{"compound": "Cu4 Ge2 Mg1", "space_group": "R-3m", "method": "r2SCAN meta-GGA", "Re εr at 633 nm wavelength": -9.0, "imaginary part of the dielectric function at 633 nm": 15}